DFT results

Y$_2$Al$_2$Se (yttrium aluminum selenide) (space group R$\bar{3}$m, No. 166); HSE12; density of states within about 0.2 eV of the Fermi level 0.263 states/eV per atom